Calculated properties

* gaseous PtCl2(CO), name: carbonyldichloroplatinum: binary-encounter-Bethe (BEB) theory on G0W0 levels//ωB97X-D3(BJ) (remark: not checked against measurements) electron-impact ionization rate coefficient (Maxwellian electrons, kT = 2 eV) 3.6e-16 m³/s, electron-impact ionization rate coefficient (Maxwellian electrons, kT = 3 eV) 3.1e-15 m³/s, electron-impact ionization rate coefficient (Maxwellian electrons, kT = 5 eV) 2.1e-14 m³/s, electron-impact ionization rate coefficient (Maxwellian electrons, kT = 10 eV) 1.1e-13 m³/s